BH3* → BH2* + H* step on ruthenium(10-15) carrying 2.4 preadsorbed N,N'-dimethylacetamidinate (Me-amd) ligands per nm², 1.69 nm² cell, Me-amd: N,N'-dimethylacetamidinate by r2SCAN+rVV10//rev-vdW-DF2 (remark: the same calculation in rev-vdW-DF2 missed its lab check on clean surfaces' barriers; any barrier to entering the layer is left out) => ETS relative to the gas-phase reactant -2.81 eV